* AgNO₃ (#161): DFT-r2SCAN formation energy -0.30 eV per atom [experiment: AgNO3 (Pbca): formation enthalpy -0.2552 eV/atom (298 K)]